[r2SCAN ΔSCF] orthorhombic Hf0.5Zr0.5O2 sandwiched between two TiN(111) electrodes, Ti atom (bonded to 3 N at 2.09 to 2.13 Å and 2 O at 2.11 to 2.27 Å; bonded to the added O; in the electrode's outer plane that the polarization points towards) at interstitial O (1.4 Å outside the electrode's outer plane that the polarization points towards) in a stack (remark: atoms' shifts narrowly missed their lab check; one small model of the interface; the stack's own moments are left out): core-level Ti 2p3/2 binding energy (from the Fermi level, calibrated to one measured line) = 454.73 eV, core-level Ti 2p binding-energy shift (relative to the mean line inside the electrode without the defect) = -0.39 eV
[PBEsol ΔSCF on r2SCAN geometries] monoclinic ZrO2(010) slab contacted on both sides by TiN(001), with a surplus of 5.5 O atoms nm⁻², Ti atom (bonded to 5 N at 2.07 to 2.16 Å; 2.2 Å from the defect's centre; 4.3 Å into the electrode from the electrode's other outer plane) at an N vacancy (4.3 Å into the electrode from the electrode's outer plane) in a stack (remark: atoms' shifts narrowly missed their lab check; one small model of the interface): core-level Ti 2p3/2 binding energy (from the Fermi level, calibrated to one measured line) = 455.24 eV, core-level Ti 2p binding-energy shift (relative to the mean line inside the electrode without the defect) = -0.25 eV, initial-state part of the Ti 2p shift (relative to the mean line inside the electrode without the defect) = -0.31 eV, final-state (screening) part of the Ti 2p shift (relative to the mean line inside the electrode without the defect) = 0.06 eV
[r2SCAN ΔSCF on r2SCAN+rVV10 geometries] uncovered (0001) face of titanium, surface Ti atom (bonded to 9 Ti, and to O of the adsorbate; level with the adsorbate-free surface's top heavy atom; one of 6 alike) beside reacted RuO4 (split into ORu (on Ti) and 3 × O (on Ti)), at a coverage of 0.84/nm² (remark: its lab check passed, but had no case like this; other products may be lower): core-level Ti 2p3/2 binding energy (from the Fermi level, calibrated to one measured line) = 453.88 eV, core-level Ti 2p3/2 binding-energy shift (relative to the substrate's own line) = 0.15 eV, initial-state part of the Ti 2p3/2 shift (relative to the substrate's own line) = 0.23 eV, final-state (screening) part of the Ti 2p3/2 shift (relative to the substrate's own line) = -0.08 eV
[r2SCAN ΔSCF on r2SCAN+rVV10 geometries] TiN(111) with a full NH adlayer extending the nitrogen sublattice, Ti atom (in C7H13N2Ti; bonded to 2 N and 5 C, and to N of the surface) of the adsorbed product of the step N-Ti(C5H5)(NMe2)2* + NH3 → N-Ti(C5H5)(NH2)(NMe2)* + HNMe2 (earlier: TiCp(NMe2)3 binds at N-H and loses NMe2 as HNMe2), at a coverage of 1.08/nm² (remark: its lab check passed, but had no case like this; an idealized termination; its calibration, in a metal, may not carry over; the product may have lower forms; less sure for a transition metal in a compound): core-level Ti 2p3/2 binding energy (from the Fermi level, calibrated to one measured line) = 455.79 eV
[HSE06 ΔSCF on r2SCAN+rVV10 geometries] pristine (101) facet of anatase TiO2, surface Ti atom (bonded to 5 O, and to F of the adsorbate; 0.8 Å below the adsorbate-free surface's top heavy atom) beside intact adsorbed HF, at a coverage of 0.86/nm² (remark: its lab check passed, but had no case like this; its calibration, in a metal, may not carry over; less sure for a transition metal in a compound): core-level Ti 2p3/2 binding energy (from the vacuum level of the adsorbate-free surface, calibrated to one measured line) = 463.69 eV
[PBEsol ΔSCF on r2SCAN+rVV10 geometries] clean C54-TiSi2(001), surface Ti atom (bonded to 7 Si, and to O of the adsorbate; level with the adsorbate-free surface's top heavy atom) beside intact adsorbed HCHO, at a coverage of 0.64/nm² (remark: its lab check passed, but had no case like this; the thin slab distorts; the surface is metastable, as it has a lower form; its calibration, in a metal, may not carry over): core-level Ti 2p3/2 binding energy (from the Fermi level, calibrated to one measured line) = 453.90 eV
[HSE06 ΔSCF on r2SCAN+rVV10 geometries] bare, unpassivated (-111) surface of the monoclinic polymorph of ZrO2, Ti atom (in Cl3Ti; bonded to 3 Cl, and to 2 O of the surface) of the adsorbed product of the step TiCl3* → TiCl2* + Cl* (earlier: TiCl4 dissociates at its bond to Cl), at a coverage of 0.75/nm² (remark: its lab check passed, but had no case like this; its calibration, in a metal, may not carry over; the product may have lower forms; less sure, as electrons probably drifted into a level that the hole pulls down; less sure for a transition metal in a compound): core-level Ti 2p3/2 binding energy (from the vacuum level of the adsorbate-free surface, calibrated to one measured line) = 463.04 eV
[HSE06 ΔSCF on r2SCAN+rVV10 geometries] clean α-Al2O3(0001), Ti atom (bonded to 4 O, and to 3 O of the surface) of intact adsorbed Ti(OMe)4, at a coverage of 0.73/nm² (remark: its lab check passed, but had no case like this; its calibration, in a metal, may not carry over; less sure, as electrons probably drifted into a level that the hole pulls down; less sure for a transition metal in a compound): core-level Ti 2p3/2 binding energy (from the vacuum level of the adsorbate-free surface, calibrated to one measured line) = 463.80 eV